We ran DFT (r2SCAN) on the Σ11 (110) twist grain boundary in bcc Ta and found that its shortest Ta-Ta distance is 2.71 Å.